AlH<sub>2</sub>(a) → AlH(a) + H(a) on the Rh(111) facet | rev-vdW-DF2 | length of the breaking Al-H bond in the transition state 2.41 angstrom | magnitude of the TS imaginary frequency with the slab atoms held fixed 348 1/cm | Bader charge on the adsorbate in the transition state (net) 1.14 e | change in forward activation energy on including zero-point energy -0.04 eV
AlH(CH<sub>3</sub>)Cl* → Al(CH<sub>3</sub>)Cl* + H* on Al/Sc-terminated Al<sub>3</sub>Sc(111) | rev-vdW-DF2 | length of the breaking Al-H bond in the transition state 2.03 angstrom | magnitude of the TS imaginary frequency with the slab atoms held fixed 42 1/cm | Bader charge on the adsorbate in the transition state (net) -1.05 e | change in forward activation energy on including zero-point energy -0.04 eV
AlHI<sub>2</sub>_ads → AlI<sub>2</sub>_ads + H_ads on aluminum-terminated Al<sub>3</sub>Ta(110) | rev-vdW-DF2 | length of the breaking Al-H bond in the transition state 2.61 angstrom | magnitude of the TS imaginary frequency with the slab atoms held fixed 343 1/cm | Bader charge on the adsorbate in the transition state (net) -1.16 e | change in forward activation energy on including zero-point energy -0.06 eV
AlH(CH<sub>3</sub>)<sub>2</sub>(ad) → Al(CH<sub>3</sub>)<sub>2</sub>(ad) + H(ad) on Al/Ni-terminated NiAl(110) precovered with CO at 8.5 × 10¹⁴ cm⁻², 0.94 nm² cell | rev-vdW-DF2 | length of the breaking Al-H bond in the transition state 2.35 angstrom | magnitude of the TS imaginary frequency with the slab atoms held fixed 44 1/cm | Bader charge on the adsorbate in the transition state (net) 0.34 e | change in forward activation energy on including zero-point energy -0.03 eV
AlHCl* → AlCl* + H* on Al/Ir-terminated IrAl(110) | rev-vdW-DF2 | length of the breaking Al-H bond in the transition state 2.92 angstrom | magnitude of the TS imaginary frequency with the slab atoms held fixed 376 1/cm | Bader charge on the adsorbate in the transition state (net) 1.02 e | change in forward activation energy on including zero-point energy -0.05 eV
the reaction AlH2F* → AlHF* + H* on Al-terminated RuAl(100) | rev-vdW-DF2 | length of the breaking Al-H bond in the transition state 3.70 angstrom | magnitude of the TS imaginary frequency with the slab atoms held fixed 263 1/cm | Bader charge on the adsorbate in the transition state (net) -0.52 e | change in forward activation energy on including zero-point energy -0.09 eV
the reaction AlH2Cl* → AlHCl* + H* on Al/Co-terminated CoAl(110) | rev-vdW-DF2 | length of the breaking Al-H bond in the transition state 2.18 angstrom | magnitude of the TS imaginary frequency with the slab atoms held fixed 275 1/cm | Bader charge on the adsorbate in the transition state (net) 0.35 e | change in forward activation energy on including zero-point energy -0.03 eV
reaction TiCpCl2* + AlH(CH3)2Cl* → TiHCpCl2* + Al(CH3)2Cl* on Al-terminated Al3Ti(110) | rev-vdW-DF2 (remark: a much lower path may exist) | length of the breaking Al-H bond in the transition state 2.01 angstrom | Ti-H bond length in the transition state (forming bond) 2.54 angstrom | magnitude of the TS imaginary frequency with the slab atoms held fixed 187 1/cm | Bader charge on the adsorbate in the transition state (net) -1.46 e | change in forward activation energy on including zero-point energy -0.03 eV
the reaction AlH3(N(CH3)3)* → AlH2(N(CH3)3)* + H* on Mo(110) | rev-vdW-DF2 (remark: it probably has a faster way to split) | length of the breaking Al-H bond in the transition state 1.90 angstrom | magnitude of the TS imaginary frequency with the slab atoms held fixed 258 1/cm | Bader charge on the adsorbate in the transition state (net) 0.00 e | change in forward activation energy on including zero-point energy -0.05 eV
reaction AlH2(Me-amd)* → AlH(Me-amd)* + H* on Al/Rh-terminated RhAl(110), Me-amd: N,N'-dimethylacetamidinate | rev-vdW-DF2 | length of the breaking Al-H bond in the transition state 2.52 angstrom | magnitude of the TS imaginary frequency with the slab atoms held fixed 360 1/cm | Bader charge on the adsorbate in the transition state (net) 0.75 e
reaction AlH(acac)* → Al(acac)* + H* on Ni(111), acac: acetylacetonate | rev-vdW-DF2 | length of the breaking Al-H bond in the transition state 2.09 angstrom | magnitude of the TS imaginary frequency with the slab atoms held fixed 426 1/cm | Bader charge on the adsorbate in the transition state (net) 0.90 e
AlHCl₂* -> AlCl₂* + H* on γ-TiAl(110) with Al termination | rev-vdW-DF2 | length of the breaking Al-H bond in the transition state 2.31 angstrom | magnitude of the TS imaginary frequency with the slab atoms held fixed 132 1/cm | Bader charge on the adsorbate in the transition state (net) -1.60 e | change in forward activation energy on including zero-point energy -0.07 eV